{"formula": "Pb₃TiO₅", "sg": "Pmc2₁", "xc": "DFT (r2SCAN)", "density [g/cm³]": 8.25, "energy above competing phases [meV/atom]": 21, "cohesive energy [eV/atom]": 4.98}
{"formula": "Sr₄ZrIr₂O₉", "sg": "P321", "case": "(112̄0) slab", "xc": "DFT (r2SCAN)", "surface energy [J/m²]": 0.8}
{"formula": "Ra4TiO6", "sg": "Amm2", "xc": "DFT (r2SCAN)", "shear modulus [GPa]": 36, "Young's modulus [GPa]": 92}
{"formula": "RbSc₃Th₂Se₆", "sg": "P3̄m1", "xc": "DFT (r2SCAN)", "bulk modulus [GPa]": 71}